{"compound": "CdCu2GeTeS3", "space_group": "Cm", "method": "r2SCAN+rVV10", "total magnetic moment per atom [μ_B/atom]": 0.00}
{"compound": "zinc-blende Sn0.5Ge0.5(2 1 1) slab", "method": "DFT-r2SCAN", "specific surface energy [J/m^2]": 0.89}
{"compound": "Ac5Sb4Te", "space_group": "Immm", "method": "r2SCAN+rVV10", "shear modulus of elasticity [GPa]": 31, "Young's modulus of elasticity [GPa]": 78}
{"compound": "CuCrSe2", "space_group": "R3m", "system": "double counting: following, kelvin: 600", "method": "r2SCAN+DMFT at 600 K, paramagnetic", "largest screened local moment along one axis from paramagnetic DMFT [Bohr magnetons]": 3.17}
{"compound": "SnK2Te3", "space_group": "Cmce", "method": "r2SCAN+rVV10", "shear modulus of elasticity [GPa]": 11, "Young's modulus of elasticity [GPa]": 27}
{"compound": "ZnCd2S3", "space_group": "Imm2", "method": "DFT-HSE06", "calculated Eg [eV]": 2.40}
{"compound": "Bi3SnPt2", "space_group": "P21", "method": "r2SCAN+rVV10", "shear modulus of elasticity [GPa]": 25, "Young's modulus of elasticity [GPa]": 69}
{"compound": "rock-salt rubidium iodide", "method": "r2SCAN+rVV10", "formation energy from the elements [eV atom⁻¹]": -1.71, "measured": "formation enthalpy -333.9 kJ/mol, or -1.73 eV/atom (B1, 298.15 K)"}
{"compound": "PbLi2SiS4", "space_group": "I-42m", "method": "DFT-r2SCAN", "density [g/cm3]": 3.84, "energy relative to competing phases [meV atom⁻¹]": -6, "crystal binding energy relative to isolated atoms [eV atom⁻¹]": 3.90}
{"compound": "Mo6CaTe8", "space_group": "R-3", "method": "r2SCAN+rVV10", "transport spin polarization (negative if minority spins dominate) [%]": 0.00, "root mean square Fermi velocity [10⁵ m/s]": 1.58, "smallest unscreened plasma frequency for any polarisation direction [eV]": 0.80, "resistivity scaling figure of merit ρ0 × λ [10⁻¹⁶ Ω m²]": 76.2, "best-axis ρλ product [10⁻¹⁶ Ω m²]": 65.1, "resistivity–mean free path product along the least favorable axis [10⁻¹⁶ Ω m²]": 115.8}
{"compound": "SiS", "space_group": "Pnma", "method": "r2SCAN+rVV10", "total magnetic moment per atom [μ_B/atom]": 0.00}
{"compound": "Mo2O3", "space_group": "R-3c", "method": "r2SCAN+rVV10", "remark": "without scattering by electrons", "a-axis lattice thermal conductivity at room temperature (r2SCAN, phonon BTE) [W/m·K]": 36.64, "b-axis κl at room temperature obtained by solving the BTE with the r²SCAN functional [W/m·K]": 36.64, "κph ∥ c (300 K, BTE, r2SCAN) [W/m·K]": 52.01, "isotopically pure average lattice thermal conductivity at room temperature (r2SCAN, BTE) [W/m·K]": 46.88, "highest principal lattice thermal conductivity (LTC) at room temperature from an r2SCAN phonon BTE calculation [W/m·K]": 52.01}
{"compound": "SnZrO4(0 1 0) slab", "space_group": "Cmmm", "method": "r2SCAN+rVV10", "specific surface energy [J/m^2]": 1.52}
{"compound": "Cu8As(3 1 0) slab", "space_group": "I4/mmm", "method": "DFT-r2SCAN", "E_vac − EF [eV]": 4.58}
{"compound": "AlSiSe3", "space_group": "P-31m", "method": "DD-RSH-CAM with spin-orbit coupling", "calculated Eg [eV]": 2.80}
{"compound": "Rh2O3(II)-type indium sesquioxide", "system": "temperature: 300, grain: 20, mass of: In, mass: 69.7", "method": "Boltzmann equation in r2SCAN, with In's mass set to 69.7", "relative coherence contribution to the lattice thermal conductivity at room temperature (BTE, r2SCAN, one element's mass changed) [%]": 4.00, "relative weight of four-phonon processes in the scattering of heat-conducting phonons at room temperature after changing the mass of one atomic species (r2SCAN Boltzmann transport) [%]": 3.0, "phonon MFP at 50% κL accumulation at room temperature from the r2SCAN BTE with the atomic mass of one element modified [nm]": 74.2, "r2SCAN phonon thermal conductivity in the a direction at room temperature from Boltzmann transport theory with one element's mass artificially altered [W/m·K]": 12.58, "κL along b at room temperature (r2SCAN, phonon BTE, modified mass for one element) [W/m·K]": 13.18, "c-axis lattice thermal conductivity at room temperature from the Boltzmann transport equation in r2SCAN with the atomic mass of one element altered [W/m·K]": 12.78}